First-principles data

Within r2SCAN+rVV10, the VN(100)/Ge3N4(10-10) interface (remark: this method failed a lab check: work of separation) is found to have a work of separation of 1.52 J/m². Within r2SCAN+rVV10 with HSE06 band edges, Fm-3m KCl(110) on P212121 Ag2SiO3(011) is found to have a valence offset (film less substrate) of -1.83 eV and a conduction offset (film less substrate) of 2.75 eV. Within HSE06 with spin–orbit coupling, a Hg0.25Mg0.75S0.875Te0.125/AlPSb (62.5% Sb) heterostructure, (110) orientation, at the in-plane lattice constant of InP (remark: this method failed a lab check: barrier for electrons) is found to have an electron barrier from the first layer into the second of 0.483 eV. I-42d AgGaTe2(110) on R-3 Ba2BiSbO6(11-20) was studied in r2SCAN+rVV10 with HSE06 band edges, where its valence offset (film less substrate) equals 1.71 eV and its conduction offset (film less substrate) equals 0.0666 eV. the InOBr/MoO3 vdW heterojunction was studied in r2SCAN+rVV10 with HSE06 band edges, where its electron barrier from the lower sheet into the upper equals 2.23 eV. Within r2SCAN+rVV10 with HSE06 band edges, Pnma BaBr2(001) on P63/mmc WS2(0001) is found to have a valence offset (film less substrate) of -0.865 eV and a conduction offset (film less substrate) of 2.82 eV. Within r2SCAN+rVV10 with HSE06 band edges, Pt2Si(101) on a BaF2(110) substrate, fit 2 (remark: this method failed a lab check: a barrier's change between two metals on one substrate) is found to have an electron barrier of 4.04 eV and a hole barrier of 4.80 eV. Within r2SCAN+rVV10 with HSE06 band edges, TiAl(110) on a ZrSiO4(100) substrate (remark: this method failed a lab check: a barrier's change between two metals on one substrate) is found to have an electron barrier of 1.54 eV and a hole barrier of 4.95 eV.